{"formula": "Sc3Co2Zn", "sg": "P4/mmm", "xc": "PET-OMat-S (machine-learned potential)", "volume [Å³/atom]": 16.4}
{"formula": "BaNb2O6", "sg": "Pbam", "xc": "HSE", "remark": "without LO-TO splitting", "highest zone-center phonon frequency [cm-1]": 861}